1. fluorinated monoclinic HfO₂(001) with 7.6 × 10¹⁴ bridging F atoms/cm², surface Hf atom (bonded to 4 O and 2 F; 1.1 Å below the surface's top heavy atom; one of 4 alike): PBEsol ΔSCF on r2SCAN+rVV10 geometries (remark: its lab check passed, but had no case like this; one of several forms of this termination; the surface is metastable, as it has a lower form; its calibration, in a metal, may not carry over; less sure for a transition metal in a compound) core-level Hf 4f7/2 binding energy (from the vacuum level, calibrated to one measured line) 22.34 eV